Computed values

Q: What does r2SCAN+U+rVV10 give for the triclinic C14H28CoN2O12(011) surface [P-1] (top layer HO2, then H)?
A: The change in distance of the outermost O atoms from the slab midplane on relaxation is 0.00 Å and the change in distance of the outermost H atoms from the slab midplane on relaxation is -0.05 Å.

Q: What does r²SCAN give for the (100) surface of Tl2AlF5 [Cmcm] (ending in half a plane of Tl over F)?
A: The change in distance of the outermost Tl atoms from the slab midplane on relaxation is -0.11 Å.

Task: estimate the r²SCAN result for the (10-10) surface of Ba3CaNb2O9 [P-3m1] (ending in half a plane of BaCaO over 2 O).
Answer: change in distance of the outermost O atoms from the slab midplane on relaxation -0.40 Å, change in distance of the outermost Ba atoms from the slab midplane on relaxation -0.25 Å and change in distance of the outermost Ca atoms from the slab midplane on relaxation -0.16 Å

Task: estimate the r²SCAN result for the monoclinic Ba6O5F(10-1) surface [C2/m] (top layer Ba, then Ba5O5F).
Answer: change in distance of the outermost Ba atoms from the slab midplane on relaxation 0.14 Å

Task: estimate the r²SCAN result for the monoclinic Ba2MgB2S6(20-1) surface [C2/m] (top layer S, then B).
Answer: change in distance of the outermost S atoms from the slab midplane on relaxation -0.06 Å

Task: estimate the r²SCAN result for the (011) surface of Sc3GeS2 [Immm] (ending in half a plane of Sc over S, Sc and Ge).
Answer: change in distance of the outermost Sc atoms from the slab midplane on relaxation -0.35 Å

Q: What does r²SCAN give for the trigonal MgIrAsO6(0001) surface [P-31c] (top layer a half layer of Mg, then 3 O)?
A: The change in distance of the outermost Mg atoms from the slab midplane on relaxation is -1.57 Å.

Task: estimate the r²SCAN result for the orthorhombic KClO3(010) surface [Pnma] (top layer O, then KClO).
Answer: change in distance of the outermost O atoms from the slab midplane on relaxation -0.09 Å